Calculated properties

MgO(100), initially bare, with O swapped for 2 F at 5.7 nm⁻², recoil ejection of F from the surface, single trajectory, topmost F bonded to 3 Mg atoms of the slab and given 10.26 eV of kinetic energy along the outward normal, 1.41 nm² supercell, T = 0 K
functional: r2SCAN molecular dynamics
remark: the fragment may still share charge with the slab where its flight was stopped
magnetization integrated over the atomic spheres of the F at 42.89 fs: 0.00 μB
magnetization integrated over the atomic spheres of the F at 51.71 fs: 0.00 μB

rearranged form of amorphous HfO2 with F, recoil ejection of F from the surface, kick along the outward normal to the F atom, which has 2 F-Hf bonds to the surface and lies 1.66 Å below the highest atom, 1.19 nm² cell at 0 K, one trajectory after a recoil of 10.02 eV
functional: r2SCAN molecular dynamics
remark: a learned potential made the glass
magnetization integrated over the atomic spheres of the F at 55.55 fs: 0.41 μB
magnetization integrated over the atomic spheres of the F at 68.13 fs: 0.42 μB

F/Al(110) at a coverage of 26.7 atoms/nm², recoil ejection of F from the surface, single trajectory, topmost F bonded to 2 Al atoms of the slab and given 9.202 eV of kinetic energy along the outward normal, 0.90 nm² supercell, T = 0 K
functional: r2SCAN molecular dynamics
magnetization integrated over the atomic spheres of the F at 5.72 fs: 0.00 μB
magnetization integrated over the atomic spheres of the F at 12.21 fs: 0.00 μB
magnetization integrated over the atomic spheres of the F at 18.61 fs: 0.00 μB
magnetization integrated over the atomic spheres of the F at 27.78 fs: 0.20 μB
magnetization integrated over the atomic spheres of the F at 38.74 fs: 0.34 μB
magnetization integrated over the atomic spheres of the F at 49.13 fs: 0.41 μB

amorphous InGaZnO4 slab, bare before 3.4 HF per nm² were added, recoil ejection of F from the surface, outward normal impulse on the fluorine atom, bound to 1 surface indium atom and recessed 0.90 Å from the highest atom, recoil energy 6.529 eV, one trajectory in a 1.16 nm² cell at 0 K
functional: r2SCAN molecular dynamics
remark: the fragment may still share charge with the slab where its flight was stopped; a learned potential made the glass
magnetization integrated over the atomic spheres of the F at 6.73 fs: 0.00 μB
magnetization integrated over the atomic spheres of the F at 14.03 fs: 0.00 μB
magnetization integrated over the atomic spheres of the F at 20.78 fs: 0.00 μB
magnetization integrated over the atomic spheres of the F at 29.66 fs: 0.00 μB
magnetization integrated over the atomic spheres of the F at 40.16 fs: 0.29 μB
magnetization integrated over the atomic spheres of the F at 50.66 fs: 0.36 μB